Computed values

| crystal | system | functional | remark | isotropic ¹³C hyperfine coupling a [MHz] | axial ¹³C hyperfine coupling b (A∥ = a + 2b) [MHz] | net spin on the atom (in its Voronoi cell) [electrons] |
|---|---|---|---|---|---|---|
| 3C-SiC | V<sub>Si</sub> center, 3C polytype, charge +1, spin 1/2, about C2v symmetry, nucleus: C with 3 Si at 1.86 to 1.87 Å, 3.44 Å from the atom with the most spin, mean of 2 alike | PBEsol on HSE06 geometries | a lower, rearranged state exists; the state is in doubt; may be spin-contaminated | -9.22 | -9.48 | -0.106 |